Fe2Co2Ir3Pd [R3m] by r2SCAN -> calculated bandgap energy 0.0 eV
BiCl3 [Cmcm] by HSE06 -> calculated minimum direct band gap 3.88 eV
Ti2TaGeB4 [P3m1] by r2SCAN -> ρ_calc 7.68 g cm⁻³, E_hull (compound itself excluded from the hull) 58 meV/atom, E_coh per atom 6.62 eV per atom, Fermi-level density of states 0.27 per eV per atom
Li2C2O4 [P21/c] by r2SCAN -> modulus of rigidity (G) 31.4 GPa, elastic modulus 78 GPa
TbCuGa [Pnma] by PBE -> bulk modulus K 79 GPa
MnSiTeO6 [P312] by r2SCAN+U -> calculated minimum direct band gap 2.81 eV
LiCu2F6 [P42/mnm] by r2SCAN -> ΔE_f -2.1 eV per atom
Tl2CaF4 [Pbam] by r2SCAN -> cell volume per atom 19 Å3/atom
orthorhombic La2CoO4 [Cmce] by r2SCAN+U -> ΔE_f -3.0 eV per atom
alpha-AgGaO2 [R-3m] by r2SCAN -> ρ_calc 7.27 g cm⁻³, E_hull (compound itself excluded from the hull) -63 meV/atom, E_coh per atom 4.27 eV per atom
Mn2Fe2Si [P212121] by r2SCAN -> cell volume per atom 13 Å3/atom
La2O2(SO4) [C2/c] by PBE0 -> ΔE_f -2.9 eV per atom